Crystal & System & Theory & Remark & Simultaneous adsorption energy of both reactant molecules (below zero when bound) [eV] & ΔE (separated reactants → separated products) [eV] & Energy of the adsorbed products relative to the separated reactants [eV] \\
\hline
(101) α-cristobalite SiO2 bearing 4.9 NH2 groups per nm² & etch step (*O)2Si(OH)2 + H2O(g) + H2O(g) → (*O)Si(OH)3 + *OH + H2O(g) (H2O breaking the Si-O back bond, with a second H2O as the proton's relay; once the site has reacted with 1 H2O), 1.63 nm² cell & HSE06-D3(BJ)//r²SCAN+rVV10 with a CCSD(T) cluster correction & not checked against measurements; the surface is metastable, as it has a lower form & -1.02 & 0.17 & -0.51 \\